* CN2Rb2 [C2/m, monoclinic]: DFT-LDA (remark: doubtful: it includes the strain energy of another functional's geometry) E_form -0.6 eV per atom
* Cs3FH2 [Immm, orthorhombic]: SevenNet-l3i5 (machine-learned potential) G_VRH 4.23 GPa, VRH Young's modulus 9.98 GPa, ν_VRH 0.180, longitudinal sound velocity v_l (polycrystalline) 1.760 km/s, transverse elastic wave velocity in the polycrystal 1.099 km/s, elastic-constant Debye temperature T_D 112.2 K
* Ge2SSbScSe4 [Cm, monoclinic]: PET-OMat-S (machine-learned potential) atomic volume 25 Å^3/atom
* Ge6PbSi2Sn7 [Pm, monoclinic]: SevenNet-l3i5 (machine-learned potential) bulk modulus B_0 51 GPa
* La2PtZn [Amm2, orthorhombic]: HSE06 hybrid DFT bulk modulus B_0 50 GPa
* NW [Pm-3m, cubic], under biaxial strain of +2% in the (001) plane: DFT (PBEsol) density of states N(E) averaged over approximately E_F ± 0.2 eV 0.300 states/eV per atom, isotropically averaged Drude plasma energy 5.430 eV, ħω_p,ab 5.438 eV, intraband plasma frequency ω_p (E ∥ c) 5.415 eV, product of resistivity and electron mean free path, averaged over directions 11.23 10⁻¹⁶ Ω m², product of resistivity and electron mean free path in the ab plane 11.28 10⁻¹⁶ Ω m²
* Pb4S4TeZn [Imm2, orthorhombic]: HSE06 hybrid DFT theoretical minimum direct band gap 1.039 eV, directional harmonic mean hole mass ⟨1/m_h*⟩⁻¹ 0.640 mₑ
* Sb3S2 [R-3m]: PET-OMAD-S (machine-learned potential) E_form -0.1 eV per atom
* NiAs-type NbS, under biaxial strain of +3% in the (10-10) plane: r2SCAN meta-GGA wavenumber of the lowest-lying optical phonon at the Brillouin zone centre (negative if imaginary) 114.9 cm-1
* Ga6SSe5 [P3m1, trigonal], uniaxially strained by +2.4% along [1-100], zero transverse strain: r²SCAN+D3(BJ) mean nearest-neighbor separation 2.434 Å, minimum distance from Ga to its nearest neighbors 2.380 Å, largest Ga–ligand distance in the first coordination shell 2.472 Å
* Pb2Se4SrTl2 [C2/m, monoclinic], at the lattice parameters of Cs2SrPb2Se4: SevenNet-l3i5 (machine-learned potential) (remark: without LO-TO splitting) highest Γ-point phonon frequency 163 cm-1
* BeCd2Te4Zn [R3m, rhombohedral]: SG4 (remark: doubtful: it includes the strain energy of another functional's geometry) E_form -0.3 eV per atom
* MoPdV2 [P4/mmm, tetragonal]: HSE06 hybrid DFT (remark: without LO-TO splitting) highest Γ-point phonon frequency 290 cm-1
* CuMgNi [Imma, orthorhombic]: DFT (PBEsol) bulk resistivity at room temperature 7 μΩ-cm
* F4H2KRb [I422, tetragonal]: HSE06 hybrid DFT theoretical minimum direct band gap 8.990 eV
* BIn3P2Sb2 [Cm, monoclinic]: DFT-LDA (remark: doubtful: it includes the strain energy of another functional's geometry) E_form 0.2 eV per atom
* Cl4F4KRb3 [Amm2, orthorhombic]: DFT (PBEsol) theoretical energy gap 2.9 eV
* Bi2Ca4O [I4/mmm, tetragonal]: DFT-LDA atomic volume 25 Å^3/atom
* Cu3Ni2 [R-3m, rhombohedral]: TM (remark: doubtful: it includes the strain energy of another functional's geometry) E_form 0.0 eV per atom
* InMg8 [I4/mmm, tetragonal]: PET-OMat-S (machine-learned potential) (remark: without LO-TO splitting) highest Γ-point phonon frequency 217 cm-1
* Mo3Ta [Immm, orthorhombic], +3% shear deformation between [010] and [001]: DFT (PBEsol) wavenumber of the lowest-lying optical phonon at the Brillouin zone centre (negative if imaginary) 165.3 cm-1
* AgCdLaP2 [P3m1, trigonal]: RPA@r²SCAN E_form -0.7 eV per atom
* AlSSi [R-3m, rhombohedral]: rev-vdW-DF2 atomic volume 22 Å^3/atom
* Hg2Mg2Se5Zn [R3m, rhombohedral]: PET-OMat-S (machine-learned potential) E_form -0.7 eV per atom
* RbZnAs [P-6m2]: PBEsol+D3(BJ) CBM effective mass 0.06 mₑ
* Ag2CaP [Cm, monoclinic]: HSE06 hybrid DFT atomic volume 23 Å^3/atom
* MnRh4 [I4/m, tetragonal]: r2SCAN meta-GGA (remark: not the ground state) wavenumber of the lowest-lying optical phonon at the Brillouin zone centre (negative if imaginary) 160.9 cm-1
* Cd2K2S4Sr [C2/m, monoclinic], at the lattice parameters of K2SrZn2S4: MACE-MPA-0 (machine-learned potential) (remark: without LO-TO splitting) highest Γ-point phonon frequency 293 cm-1
* YAlF6 [Fm-3m]: HSE06 hybrid DFT E_form -4.1 eV per atom
* Cd4Hg2SeTe5 [P3m1, trigonal], at the lattice parameters of Hg2Zn4SeTe5: HSE06 hybrid DFT theoretical minimum direct band gap 0.551 eV
* B4 OZn, +4.5% shear deformation between [0001] and [11-20]: r2SCAN meta-GGA strain energy 2.901 meV per atom, τ_shear 1.712 GPa
* Be2Cd2HgS5 [R3m, rhombohedral]: HSE06 hybrid DFT theoretical minimum direct band gap 2.006 eV